DFT results

formula; space group; system; method; remark; result
amorphous In-Ga-Zn oxide (In:Ga:Zn = 1:2:1); -; O atom (neighbours Ga at 1.84 Å (which has 5 O), Ga at 1.86 Å (4 O), In at 2.15 Å (5 O)), defect-free, quenched sample 6, 1 eV broadening, energy scale calibrated to ZnO's measured peak; r2SCAN with half a core hole; "not checked against measurements; a learned potential made the glass"; "O K-edge absorption cross section at the 1st of 3 peaks 0.73 Mb; O K-edge absorption cross section at the 2nd of 3 peaks 1.30 Mb; σ_peak (O K-edge XAS, peak 3 of 3) 0.36 Mb"
alpha-Al2O3; R-3c; zinc-hafnium pair (Zn(Al)–Hf(Al)), charge +1, spin 1/2, about C1 symmetry, nucleus: O with 3 Al at 1.82 to 1.94 Å and 1 Zn at 1.92 Å, 3.09 Å from the atom with the most spin; HSE06 hybrid DFT; HSE06, which gave the structure, may spread the hole too far; "¹⁷O isotropic hyperfine coupling constant -6.39 MHz; ¹⁷O dipolar hyperfine coupling T (A∥ = a_iso + 2T) -11.7 MHz; ¹⁷O quadrupolar coupling constant CQ 2.73 MHz; asymmetry parameter of the electric-field-gradient (EFG) tensor 0.65; atomic spin population (Voronoi partitioning) 0.066 electrons; site-projected net spin of s character (PAW sphere) 0.001 electrons"
bixbyite In2O3; -; interstitial fluorine atom (F(i)), C1-symmetric defect with net charge 0; r2SCAN meta-GGA; -; "⟨d(F–In)⟩ over 2 In neighbors of the defect F 2.151 angstrom; net integrated spin magnetization 1 Bohr magnetons"
slab of Si(110) whose top-layer atoms are each capped with one H; -; "etch step (*Si)(*SiH)SiCl2 + HCl(g) → (*Si)SiCl3 + *SiH2 (HCl breaking the Si-Si chain bond; once the site has reacted with 1 HCl), A_cell = 1.25 nm²"; transition-state theory on rev-vdW-DF2//r2SCAN+rVV10; r2SCAN+rVV10 missed its lab check on barriers; "log₁₀ of the surface reaction rate constant k (s⁻¹) from the adsorbed state at 25 °C -13.7; log₁₀ of the surface reaction rate constant k (s⁻¹) from the adsorbed state at 250 °C -2.9"